Calculated properties

1. Cu3Se2 in Cm, neutral Cu vacancy (7-fold site), 30-atom cell: r2SCAN average outward breathing displacement of the defect's nearest neighbours -0.057 angstrom, max. displacement of host atoms 0.082 angstrom
2. Ge1 Si1 W1 in Cm, no. 8, neutral tungsten-site vacancy (VW) (next to 8 Ge and 2 Si), 36-atom host supercell: r2SCAN average outward breathing displacement of the defect's nearest neighbours -0.049 angstrom, max. displacement of host atoms 0.102 angstrom
3. 4H-ZnS in P63mc, neutral S vacancy (site 2 of 2), 32-atom cell: PBEsol average outward breathing displacement of the defect's nearest neighbours -0.173 angstrom, max. displacement of host atoms 0.624 angstrom
4. η2-AlCu, neutral aluminum-site vacancy (VAl) (next to 6 Al and 6 Cu), 30-atom host supercell: PBE average outward breathing displacement of the defect's nearest neighbours -0.055 angstrom, max. displacement of host atoms 0.143 angstrom
5. rhombohedral Al4C3, neutral carbon-site vacancy (VC) (6-fold site), 28-atom host supercell: PBEsol average outward breathing displacement of the defect's nearest neighbours 0.012 angstrom, max. displacement of host atoms 0.039 angstrom
6. Mn1 O3 Ti1 in R3c, no. 161, neutral manganese-site vacancy (VMn), 40-atom host supercell: PBEsol average outward breathing displacement of the defect's nearest neighbours 0.142 angstrom, max. displacement of host atoms 0.214 angstrom
7. Al1 In1 S4 Zn1 in R3m, no. 160, neutral antisite indium on the zinc sublattice (InZn), 28-atom host supercell: PBE average outward breathing displacement of the defect's nearest neighbours 0.101 angstrom, max. displacement of host atoms 0.214 angstrom
8. MnCuAl4 in I422, neutral Cu vacancy, 24-atom cell: PBE average outward breathing displacement of the defect's nearest neighbours -0.052 angstrom, max. displacement of host atoms 0.100 angstrom
9. B2 MnHg, neutral manganese-site vacancy (VMn), 32-atom host supercell: PBE average outward breathing displacement of the defect's nearest neighbours -0.133 angstrom, max. displacement of host atoms 0.133 angstrom
10. Al1 As1 In2 P2 in P-3m1, no. 164, neutral aluminum-site vacancy (VAl), 24-atom host supercell: LDA average outward breathing displacement of the defect's nearest neighbours 0.077 angstrom, max. displacement of host atoms 0.079 angstrom
11. molybdenite (MoS2) in P6_3/mmc, no. 194, neutral molybdenum-site vacancy (VMo), 24-atom host supercell: rev-vdW-DF2 average outward breathing displacement of the defect's nearest neighbours -0.009 angstrom, max. displacement of host atoms 0.029 angstrom
12. GaAl2PAs2 in Imm2, neutral As vacancy, 30-atom cell: PBE average outward breathing displacement of the defect's nearest neighbours -0.209 angstrom, max. displacement of host atoms 0.498 angstrom
13. LiZrNbCu in Pmm2, neutral Zr-on-Li antisite (next to 2 Cu, 2 Li, 6 Nb and 1 Zr), 32-atom cell: PBE average outward breathing displacement of the defect's nearest neighbours 0.099 angstrom, max. displacement of host atoms 0.268 angstrom
14. demicheleite-(I) (BiSI) in Pnma, no. 62, neutral antisite iodine on the bismuth sublattice (IBi), 24-atom host supercell: r2SCAN+D3(BJ) average outward breathing displacement of the defect's nearest neighbours 0.120 angstrom, max. displacement of host atoms 0.473 angstrom
15. Ga2 Pt1 Zr6 in P-62m, no. 189, neutral antisite platinum on the gallium sublattice (PtGa), 27-atom host supercell: PBE average outward breathing displacement of the defect's nearest neighbours -0.048 angstrom, max. displacement of host atoms 0.139 angstrom
16. Al1 In1 Se2 in Cm, no. 8, neutral selenium-site vacancy (VSe) (site 1 of 6), 36-atom host supercell: PBE+D3(BJ) average outward breathing displacement of the defect's nearest neighbours 0.380 angstrom, max. displacement of host atoms 0.621 angstrom
17. Al2AsP in P3m1, neutral Al vacancy (next to 3 As and 1 P), 32-atom cell: LDA average outward breathing displacement of the defect's nearest neighbours -0.079 angstrom, max. displacement of host atoms 0.172 angstrom
18. Cu1 O3 Ta1 in Cmcm, no. 63, neutral oxygen-site vacancy (VO) (3-fold site), 30-atom host supercell: PBE average outward breathing displacement of the defect's nearest neighbours -0.744 angstrom, max. displacement of host atoms 1.536 angstrom
19. Al2 Mg1 S4 in Pnma, no. 62, neutral magnesium-site vacancy (VMg), 28-atom host supercell: PBEsol average outward breathing displacement of the defect's nearest neighbours 0.043 angstrom, max. displacement of host atoms 0.183 angstrom
20. rutile TiO2, neutral titanium-site vacancy (VTi), 24-atom host supercell: PBEsol average outward breathing displacement of the defect's nearest neighbours 0.169 angstrom, max. displacement of host atoms 0.425 angstrom
21. Al2 Ga3 In1 N6 in Pm, no. 6, neutral nitrogen-site vacancy (VN) (site 4 of 6), 24-atom host supercell: r2SCAN average outward breathing displacement of the defect's nearest neighbours -0.005 angstrom, max. displacement of host atoms 0.093 angstrom
22. Mg6 O5 S1 in P2/m, no. 10, neutral oxygen-site vacancy (VO) (site 2 of 3), 24-atom host supercell: PBEsol average outward breathing displacement of the defect's nearest neighbours 0.016 angstrom, max. displacement of host atoms 0.044 angstrom
23. Cl4 Mn1 Na2 in Pbam, no. 55, neutral chlorine-site vacancy (VCl) (5-fold site), 28-atom host supercell: PBEsol average outward breathing displacement of the defect's nearest neighbours 0.257 angstrom, max. displacement of host atoms 0.272 angstrom
24. Hg1 Se6 Zn5 in Pm, no. 6, neutral zinc-site vacancy (VZn) (site 1 of 5), 24-atom host supercell: r2SCAN average outward breathing displacement of the defect's nearest neighbours -0.088 angstrom, max. displacement of host atoms 0.183 angstrom